formula	symmetry	system	functional	frequency of the lowest Γ-point optical mode (negative values denote imaginary frequencies) [cm⁻¹]
rhombohedral In4Cu2Ni	R-3m	-	r²SCAN	75.10
trigonal Zn3Hg2MgTe6	P3m1	-2.4% uniaxial strain along [0001]	PBEsol	15.60